First-principles data

Calculations on the (110) fluorite-type lutetium dihydride surface (10.6 Å thick layer) with GGA-PBE yield a film thickness measured between the outermost atomic centers of 9.101 angstrom and a shortest interatomic distance of 2.057 angstrom. Calculations on CaCu₅ [P6/mmm] with GGA-PBEsol yield a volume of 14.5 Å^3/atom. Calculations on a Ru dopant on an Ir site (RuIr) (site 2 of 2) in PaIr₃ [P4/mmm] (doped at 1 in 24, biaxially strained by +2.4% in the (001) plane) with GGA-PBEsol yield an a of 4.134 angstrom, a unit-cell parameter c of 3.954 angstrom, an average distance from the impurity site to the 12 nearest atoms of 2.875 angstrom and a relative change in mean atomic volume of -0.031 %. With PBE0@PBE, we obtain for the (010) In₃AlGaAs₅ surface [Cm] (6.3 Å thick layer) a calculated bandgap of 1.51 eV. Calculations on the (101) α-diplatinum silicide surface (13.1 Å thick layer) with MACE-MPA-0 (machine-learned potential) (remark: doubtful) yield a γ_surf of 1.38 J/m2. With MACE-MPA-0 (machine-learned potential), we obtain for Fe₆CoNiB₈ [C2] a bulk modulus of 249 GPa. Calculations on Hf₂WTiO₈ [Cmmm] with GGA-PBE (remark: doubtful) yield an electronic density of states near the Fermi level (within about 0.4 eV) of 0.512 states/eV per atom. Calculations on the (110) 3C-aluminium nitride surface (6.2 Å thick layer) with LDA yield an EA of 3.56 eV. In experiments on AlN (phase not stated), the electron affinity is 1.9 eV (clean surface, approximate). Calculations on the (110) indium monoantimonide surface (9.2 Å thick layer) with GGA-PBEsol yield a γ_surf of 0.44 J/m2. Calculations on AlGa5As6 [Cm] with GGA-PBE (remark: without LO-TO splitting) yield a top zone-centre optical mode of 341 cm^-1. With GGA-PBEsol, we obtain for a N dopant on an O site (NO) (next to 1 W) in K₂TiWO₆ [Amm2] (1 of 18 replaced) an a of 7.841 angstrom, a lattice parameter b of 5.580 angstrom, a unit-cell parameter c of 5.592 angstrom, a mean dopant–nearest-neighbour distance of 1.790 angstrom and a relative change in mean atomic volume of -0.584 %. With r²SCAN, we obtain for the (010) Nb₂Se₃ surface [P2₁/m] (5.2 Å thick layer) an EA of 4.44 eV.